crystal & space group & case & method & remark & result \\
\hline
RhAl & Pm-3m & He trapped at a vacancy of Rh, He next to 8 Al and 6 Rh & PBEsol on rescaled r2SCAN geometries & not checked against measurements & E$_b$ of interstitial He to the vacancy (no ZPE, E$_b$ > 0 for attraction) 3.96 eV; zero-point-corrected vacancy binding energy E$_{bind}$ of interstitial He (ZPE from r2SCAN, positive when binding is favorable) 3.98 eV \\
Ni$_2$Al$_3$ intermetallic & No. 164 & He bound to the Al vacancy, most favorable of the nonequivalent Al sites, He surrounded by 5 Ni and 3 Al atoms & r²SCAN & not checked against measurements; a lower form may have been missed; includes the vacancy's move to another kind of site & E$_b$ of interstitial He to the vacancy (no ZPE, E$_b$ > 0 for attraction) 0.13 eV; interstitial He–vacancy binding energy including zero-point energy (positive = attractive) 0.16 eV \\
WN (tungsten nitride) & No. 221 & He bound to the N vacancy, He coordinated by 5 N & RPBE on rescaled r2SCAN geometries & not checked against measurements; a site further from the vacancy may bind it more & E$_b$ of interstitial He to the vacancy (no ZPE, E$_b$ > 0 for attraction) 0.08 eV; zero-point-corrected vacancy binding energy E$_{bind}$ of interstitial He (ZPE from r2SCAN, positive when binding is favorable) 0.09 eV \\